At the r2SCAN+rVV10, harmonic level, ScHf3Zr2CuTe2 (space group Pnma) shows a r2SCAN+vdW rms vibrational amplitude of Te per Cartesian direction at 298 K of 0.079 angstrom.